[r2SCAN+rVV10] carbon adatom on free-standing single-layer phosphorene (remark: the same atoms are lower as another defect; not checked against measurements): binding energy of the free neutral atom to the sheet (positive if bound) = 4.66 eV
[rev-vdW-DF2] K adatom on free-standing monolayer GaS (remark: a carrier spreads over the cell; not checked against measurements): binding energy of the free neutral atom to the sheet (positive if bound) = 1.35 eV
[rev-vdW-DF2] an adatom of O on free-standing monolayer arsenene (buckled honeycomb) (remark: depends on the cell's size; not checked against measurements): binding energy of the free neutral atom to the sheet (positive if bound) = 4.38 eV
[HSE06] an adatom of Cu on free-standing monolayer 1T-SnS2 (remark: not checked against measurements): binding energy of the free neutral atom to the sheet (positive if bound) = 2.29 eV
[rev-vdW-DF2] one Al adatom on unsupported pentagonal single-layer PdSe2 (remark: depends on the cell's size; not checked against measurements): binding energy of the free neutral atom to the sheet (positive if bound) = 3.41 eV
[HSE06] Ag adatom on free-standing monolayer 2H-WSe2 (remark: not checked against measurements): binding energy of the free neutral atom to the sheet (positive if bound) = 0.26 eV
[rev-vdW-DF2] an adatom of Cl on free-standing monolayer GeS (puckered) (remark: not checked against measurements): binding energy of the free neutral atom to the sheet (positive if bound) = 2.15 eV
[HSE06] an adatom of W on free-standing monolayer 2H-MoS2 (remark: the same atoms are lower as another defect; not checked against measurements): binding energy of the free neutral atom to the sheet (positive if bound) = 1.63 eV
[rev-vdW-DF2] interstitial Se inside the layer in free-standing monolayer 2H-MoSe2 (remark: the same atoms are lower as another defect; not checked against measurements): binding energy of the free neutral atom to the sheet (positive if bound) = -2.47 eV
[rev-vdW-DF2] Si interstitial within a freestanding 2H-MoTe2 monolayer (remark: not checked against measurements): binding energy of the free neutral atom to the sheet (positive if bound) = 3.44 eV
[r2SCAN+rVV10] Cu adatom on free-standing monolayer 2H-WS2 (remark: not checked against measurements): binding energy of the free neutral atom to the sheet (positive if bound) = 1.46 eV
[HSE06] single-atom N adsorbate on the S face of unsupported Janus 2H MoSSe monolayer (remark: the same atoms are lower as another defect; not checked against measurements): binding energy of the free neutral atom to the sheet (positive if bound) = 0.89 eV
[r2SCAN+rVV10] an adatom of O on free-standing monolayer MoSi2N4 (remark: not checked against measurements): binding energy of the free neutral atom to the sheet (positive if bound) = 2.01 eV
[r2SCAN+rVV10] an adatom of Al on free-standing monolayer 1T-PtS2 (remark: the same atoms are lower as another defect; not checked against measurements): binding energy of the free neutral atom to the sheet (positive if bound) = 2.47 eV
[rev-vdW-DF2] Cl adatom on freestanding monolayer 1T-SnSe2 (remark: a carrier spreads over the cell; its spin or shape changed in this method; not checked against measurements): binding energy of the free neutral atom to the sheet (positive if bound) = 1.37 eV
[r2SCAN+rVV10] Zr adatom on freestanding monolayer 1T-ZrS2 (remark: not checked against measurements): binding energy of the free neutral atom to the sheet (positive if bound) = 5.57 eV
[rev-vdW-DF2] O adatom on free-standing monolayer BiOCl (remark: the same atoms are lower as another defect; not checked against measurements): binding energy of the free neutral atom to the sheet (positive if bound) = 0.94 eV
[rev-vdW-DF2] interstitial Ga inside the layer in free-standing monolayer GaSe (remark: the same atoms are lower as another defect; not checked against measurements): binding energy of the free neutral atom to the sheet (positive if bound) = 0.25 eV
[rev-vdW-DF2] Ni adatom on freestanding monolayer 1T-HfS2 (remark: not checked against measurements): binding energy of the free neutral atom to the sheet (positive if bound) = 4.45 eV
[HSE06] adatom of O on free-standing monolayer ZrNCl (β) (remark: the same atoms are lower as another defect; not checked against measurements): binding energy of the free neutral atom to the sheet (positive if bound) = 1.19 eV
[HSE06] Cu adatom on freestanding monolayer 1T-PtSe2 (remark: not checked against measurements): binding energy of the free neutral atom to the sheet (positive if bound) = 1.50 eV
[rev-vdW-DF2] H adatom on free-standing monolayer SnO (remark: not checked against measurements): binding energy of the free neutral atom to the sheet (positive if bound) = 1.23 eV
[r2SCAN+rVV10] single-atom Ti adsorbate on the Se face of unsupported Janus 2H WSSe monolayer (remark: the same atoms are lower as another defect; not checked against measurements): binding energy of the free neutral atom to the sheet (positive if bound) = 1.47 eV
[r2SCAN+rVV10] Hf adatom on free-standing monolayer InSe (remark: the same atoms are lower as another defect; not checked against measurements): binding energy of the free neutral atom to the sheet (positive if bound) = 4.68 eV
[HSE06] Au_ad on free-standing ML β-Sb (remark: depends on the cell's size; not checked against measurements): binding energy of the free neutral atom to the sheet (positive if bound) = 1.52 eV
[r2SCAN+rVV10] Se adatom on freestanding monolayer 1T-ZrSe2 (remark: depends on the cell's size; not checked against measurements): binding energy of the free neutral atom to the sheet (positive if bound) = 1.93 eV
[rev-vdW-DF2] H adatom on free-standing monolayer GaTe (remark: the same atoms are lower as another defect; not checked against measurements): binding energy of the free neutral atom to the sheet (positive if bound) = 0.76 eV
[r2SCAN+rVV10] F adatom on freestanding monolayer 1T-HfSe2 (remark: depends on the cell's size; not checked against measurements): binding energy of the free neutral atom to the sheet (positive if bound) = 3.08 eV
[HSE06] Cl adatom on free-standing monolayer SnS (puckered) (remark: not checked against measurements): binding energy of the free neutral atom to the sheet (positive if bound) = 1.96 eV
[r2SCAN+rVV10] an adatom of Sc on free-standing monolayer h-BN (remark: not checked against measurements): binding energy of the free neutral atom to the sheet (positive if bound) = 0.65 eV